With r²SCAN, we obtain for Zn substituting for Cu at the Σ5 (310)[001] symmetric tilt grain boundary in θ-CuAl2 (substituting for Cu on the boundary plane, one solute atom per 0.91 nm²) (remark: not checked against measurements) a segregation energy relative to a substitutional site in bulk CuAl2 (negative = favorable segregation) of -0.01 eV.